{"formula": "BiIBr3", "sg": "F222", "xc": "HSE", "theoretical E_g [eV]": 2.17}
{"formula": "Ba2Lu2S5", "sg": "Cmc21", "xc": "r²SCAN+rVV10", "theoretical E_g [eV]": 1.69}
{"formula": "NaCrB2O5", "sg": "P-1", "xc": "r²SCAN+U", "theoretical E_g [eV]": 2.75}
{"formula": "GeO2", "sg": "P-3m1", "xc": "HSE", "theoretical E_g [eV]": 5.20, "experiment": "GeO2 (rutile, P42/mnm): band gap 4.68 eV"}
{"formula": "SmMnB2", "sg": "Pnma", "case": "spin-paired calculation", "xc": "r²SCAN", "remark": "4f levels left out", "theoretical E_g [eV]": 0.10}
{"formula": "AgSn2IrS6", "sg": "C2/m", "xc": "HSE", "theoretical E_g [eV]": 1.41}
{"formula": "Y2Th2O7", "sg": "R-3m", "xc": "HSE", "theoretical E_g [eV]": 5.70}
{"formula": "Cs2LiInF6", "sg": "Fm-3m", "case": "start: r²SCAN", "xc": "GW (G0W0 from r²SCAN)", "theoretical E_g [eV]": 9.77}